Calculated properties

lithium zirconium sulfide (Li4ZrS4) [C2/m, no. 12] by r²SCAN => field gradient Vzz (Zr) -4.66 ×10²¹ V/m², field gradient's asymmetry (Zr) 0.12, quadrupole coupling size (Zr) 19.8 MHz, highest NQR line (Zr) 5.94 MHz
Pt2TaGa intermetallic [P6_3/mmc, no. 194] by r²SCAN => field gradient Vzz (Ta) -25.6 ×10²¹ V/m², field gradient's asymmetry (Ta) 0.00, quadrupole coupling size (Ta) 1966 MHz, highest NQR line (Ta) 421 MHz, field gradient Vzz (Ga) 12.1 ×10²¹ V/m², field gradient's asymmetry (Ga) 0.00
potassium magnesium plutonium chloride (K3Mg2PuCl9) [P-3m1, no. 164] by r²SCAN+U => field gradient Vzz (Mg) 0.084 ×10²¹ V/m², field gradient's asymmetry (Mg) 0.06, quadrupole coupling size (Mg) 0.402 MHz, highest NQR line (Mg) 0.120 MHz
cobalt tantalum telluride (CoTaTe2) [P3m1, no. 156] by r²SCAN+rVV10 => field gradient Vzz (Co) -0.65 ×10²¹ V/m², field gradient's asymmetry (Co) 0.00, quadrupole coupling size (Co) 6.58 MHz, highest NQR line (Co) 1.41 MHz, field gradient Vzz (Ta) 10.5 ×10²¹ V/m², field gradient's asymmetry (Ta) 0.00
Hf2NiCu3In2 intermetallic [P3m1, no. 156] by r²SCAN => field gradient Vzz (Ni) -0.09 ×10²¹ V/m², field gradient's asymmetry (Ni) 0.00, quadrupole coupling size (Ni) 0.345 MHz, highest NQR line (Ni) 0.173 MHz
magnesium chromium iodide (Mg2CrI6) [C2/m, no. 12] by r²SCAN+U+rVV10 => field gradient Vzz (Mg) 0.26 ×10²¹ V/m², field gradient's asymmetry (Mg) 0.42, quadrupole coupling size (Mg) 1.26 MHz, highest NQR line (Mg) 0.365 MHz, field gradient Vzz (Cr) -5.98 ×10²¹ V/m², field gradient's asymmetry (Cr) 0.11
thallium cadmium iron iodide (TlCdFe2I8) [P1, no. 1] by r²SCAN+U+rVV10 => field gradient Vzz (Tl) -8.11 ×10²¹ V/m², field gradient's asymmetry (Tl) 0.24, field gradient Vzz (Cd) -3.28 ×10²¹ V/m², field gradient's asymmetry (Cd) 0.58
BaSn intermetallic [I4_1/amd, no. 141] by r²SCAN => field gradient Vzz (Ba) -3.43 ×10²¹ V/m², field gradient's asymmetry (Ba) 0.71, quadrupole coupling size (Ba) 19.6 MHz, highest NQR line (Ba) 10.6 MHz, field gradient Vzz (Sn) -21.8 ×10²¹ V/m², field gradient's asymmetry (Sn) 0.80
scandium gallium aluminum sulfide (ScGa2AlS6) [C2/c, no. 15] by r²SCAN => field gradient Vzz (Sc) 0.75 ×10²¹ V/m², field gradient's asymmetry (Sc) 0.90, quadrupole coupling size (Sc) 3.98 MHz, highest NQR line (Sc) 0.778 MHz, field gradient Vzz (Ga) 2.99 ×10²¹ V/m², field gradient's asymmetry (Ga) 0.88
Bi6ZnP2O14F2 [C2/c, no. 15] by r²SCAN => field gradient Vzz (Zn) -18.0 ×10²¹ V/m², field gradient's asymmetry (Zn) 0.13, quadrupole coupling size (Zn) 53.1 MHz, highest NQR line (Zn) 15.9 MHz, field gradient Vzz (P) 8.32 ×10²¹ V/m², field gradient's asymmetry (P) 0.11
cesium potassium manganese fluoride (Cs2KMn3F12) [C2/c, no. 15] by r²SCAN+U => field gradient Vzz (Cs) 4.88 ×10²¹ V/m², field gradient's asymmetry (Cs) 0.58, quadrupole coupling size (Cs) 0.405 MHz, highest NQR line (Cs) 0.084 MHz, field gradient Vzz (K) 1.31 ×10²¹ V/m², field gradient's asymmetry (K) 0.56
La12Ga5Sn intermetallic [Immm, no. 71] by r²SCAN => field gradient Vzz (Sn) 9.25 ×10²¹ V/m², field gradient's asymmetry (Sn) 0.19
CaTi3(BO3)4 [C2, no. 5] by r²SCAN+U => field gradient Vzz (Ca) -2.46 ×10²¹ V/m², field gradient's asymmetry (Ca) 0.77, quadrupole coupling size (Ca) 2.43 MHz, highest NQR line (Ca) 0.487 MHz
LaNi2AsP [P4/nmm, no. 129] by r²SCAN => field gradient Vzz (La) 2.29 ×10²¹ V/m², field gradient's asymmetry (La) 0.00, quadrupole coupling size (La) 11.4 MHz, highest NQR line (La) 2.45 MHz, field gradient Vzz (As) -13.6 ×10²¹ V/m², field gradient's asymmetry (As) 0.00
Ca2AlSi2 [P4/mbm] by r²SCAN => field gradient Vzz (Ca) 1.12 ×10²¹ V/m², field gradient's asymmetry (Ca) 0.02, quadrupole coupling size (Ca) 1.11 MHz, highest NQR line (Ca) 0.237 MHz, field gradient Vzz (Al) -0.65 ×10²¹ V/m², field gradient's asymmetry (Al) 0.00
Rh4Zn3Ge [R-3m] by r²SCAN => field gradient Vzz (Ge) -2.44 ×10²¹ V/m², field gradient's asymmetry (Ge) 0.00, quadrupole coupling size (Ge) 11.5 MHz, highest NQR line (Ge) 1.92 MHz